When the (110) face of Zr₅In₃ [Fmmm, No. 69] (film 7.6 angstroms in thickness) is calculated with r2SCAN+rVV10, the density of states within about 0.2 eV of the Fermi energy is 1.200 states/eV per atom.
When a P-on-Se substitution (site 5 of 8) in ZrSn₄S₂Se₈ [P3m1, No. 156] (1 out of 24) is calculated with r2SCAN+D3(BJ)-ATM, the net μ_spin per cell is 1 Bohr magnetons and the maximum local spin moment is 0.442 Bohr magnetons.
When a neutral Pd vacancy in VPdNi₆ [P4/mmm, No. 123] (32-atom supercell) is calculated with GGA-PBEsol, the density of states within about 0.4 eV of the Fermi energy is 1.286 states/eV per atom, the near-EF spin polarization is -16.10 %, the net μ_spin per cell is 3.688 Bohr magnetons and the maximum local spin moment is 0.291 Bohr magnetons.
When the (010) face of Cs₂PdBi₂ [Cmcm, No. 63] (film 22.7 angstroms in thickness) is calculated with HSE, the theoretical band gap Eg is 0.95 eV.
We ran BEEF-vdW on Sc5Cu4Al [P4/mmm] and found that its density of states within about 0.2 eV of the Fermi energy is 0.711 states/eV per atom.
We ran HSE on a Ba-on-Ta substitution in Ta₂N [P-31m, No. 162] (1 out of 18) and found that its density of states within about 0.4 eV of the Fermi energy is 0.267 states/eV per atom.
We ran GGA-PBEsol on Ti₃SnC [P4/mbm, No. 127] and found that its ΔHf is -0.68 eV per atom.
We ran r²SCAN on a Ti-on-vanadium substitution (site 6 of 6) in MgV₂O₄ [P3m1, No. 156] (1 out of 12) and found that its density of states within about 0.4 eV of the Fermi energy is 0.361 states/eV per atom, its near-EF spin polarization is 99.63 %, its net μ_spin per cell is 23 Bohr magnetons and its maximum local spin moment is 1.812 Bohr magnetons.
We ran GGA-PBEsol on a Cu-on-Pd substitution in Mg₂YPd [Cmcm, No. 63] (1 out of 6) and found that its substitution energy E_sub is 1.40 eV.
When the (110) face of RhCu₄Al₅ [P4/m, No. 83] (film 13.9 angstroms in thickness) is calculated with r²SCAN (remark: doubtful), the density of states within about 0.2 eV of the Fermi energy is 0.299 states/eV per atom.
We ran HSEsol on a Ta-on-vanadium substitution in Ag₃VTe₄ [Pmn2₁, No. 31] (1 out of 4) and found that its theoretical largest energy gap near the Fermi level is 0.795 eV and its theoretical ε(lowest unoccupied) − ε(highest occupied) is 0.795 eV.
When SrAu₂Sn₂ [P2₁/m, No. 11] is calculated with MS1 (remark: doubtful), the density of states within about 0.2 eV of the Fermi energy is 0.419 states/eV per atom.
We ran MS2 on the neutral Hf self-interstitial in Hf₂Se₃ [P-31c, No. 163] (Hf-rich environment, 40 atoms per supercell) (remark: doubtful: it includes the strain energy of another functional's geometry) and found that its energy of formation is 0.81 eV.
When a Mg-on-In substitution (8-fold site) in La₉Ru₄In₅ [I4/mmm, No. 139] (1 out of 10) is calculated with r²SCAN, the density of states within about 0.4 eV of the Fermi energy is 0.743 states/eV per atom.
We ran r²SCAN on neutral interstitial O in NaSrRhF₆ [P312, No. 149] (27 atoms per supercell, pure elements as reference) and found that its energy of formation is 1.28 eV.
We ran HSE on a neutral Se antisite on the S site (site 4 of 5) in a sheet of Sn₄GeS₅Se₅ (30-atom supercell) (remark: doubtful) and found that its conduction band minimum below the vacuum level is 5.40 eV.
When the (100) face of BaMg₂AuAg [I4mm, No. 107] (film 8.9 angstroms in thickness) is calculated with GGA-PBEsol, the density of states within about 0.2 eV of the Fermi energy is 0.585 states/eV per atom.
We ran GGA-PBEsol on the (100) surface of UCuPO [P4/nmm] (5.6 Å film) and found that its net spin moment is 0.45 μ_B/atom.
We ran HISS on Ga4AlN2As3 [R3m] and found that its density of states within about 0.2 eV of the Fermi energy is 0.047 states/eV per atom.
When W4Mo3 [R3m] is calculated with r2SCAN-L, the density of states within about 0.4 eV of the Fermi energy is 0.535 states/eV per atom.
When the (100) face of Ru₃Ga₂Al [Cmmm, No. 65] (film 6.3 angstroms in thickness) is calculated with r2SCAN+SOC, the density of states within about 0.2 eV of the Fermi energy is 0.939 states/eV per atom.
We ran GGA-PBEsol on CsNaSb [I4/mmm, No. 139] and found that its elastic stiffness constant C33 is 33.67 GPa, its elastic stiffness constant C44 is 3.55 GPa, its Poisson's ratio (Hill) is 0.292, its vL (polycrystal) is 2.498 km/s, its vt (polycrystal) is 1.355 km/s and its θD from elastic constants is 131.0 K.
When a Cu-on-Pd substitution (4-fold site) in Sr₂Pd₃ZnSi₄ [C222, No. 21] (1 out of 9) is calculated with r²SCAN, the substitution energy E_sub is 1.02 eV.
When the (10-10) surface of Nb2PtGa3 [P63/mmc] (4.5 Å film) is calculated with GGA-PBEsol, the WF is 4.24 eV.
When the (0001) surface of CrAl3 [P63/mmc] (6.8 Å film) is calculated with GGA-PBEsol, the WF is 4.49 eV.
We ran r²SCAN on a neutral Ba vacancy in K₂BaThS₄ [P2/m, No. 10] (32-atom supercell) and found that its net μ_spin per cell is 2 Bohr magnetons and its maximum local spin moment is 0.285 Bohr magnetons.
We ran r²SCAN on Al2S2Se [I41md] and found that its elastic stiffness constant C33 is 56.18 GPa, its elastic stiffness constant C44 is 24.43 GPa, its Poisson's ratio (Hill) is 0.216, its vL (polycrystal) is 4.855 km/s, its vt (polycrystal) is 2.920 km/s and its θD from elastic constants is 331.2 K.
We ran rVV10 on a Ni-on-In substitution (site 2 of 2) in gamma-InSe [R3m, No. 160] (1 out of 14) and found that its substitution energy E_sub is 1.71 eV.
When the (100) face of IrSbS [Pca2₁, No. 29] (film 6.0 angstroms in thickness) is calculated with HISS, the theoretical band gap Eg is 1.14 eV.
When Zn4Si4Bi6SbP [P1] is calculated with GGA-PBEsol, the avg. distance from P to its 4 NNs is 2.349 Å.
We ran rVV10 on a C-on-Se substitution in 2H-WSe₂ (1 out of 16) and found that its substitution energy E_sub is 2.71 eV.
We ran GGA-PBEsol on a neutral Mg antisite on the Au site (site 3 of 5) in MgMnAu₁₄ [P4/mmm, No. 123] (32-atom supercell) and found that its density of states within about 0.4 eV of the Fermi energy is 0.339 states/eV per atom, its near-EF spin polarization is -15.83 %, its net μ_spin per cell is 8.889 Bohr magnetons and its maximum local spin moment is 4.176 Bohr magnetons.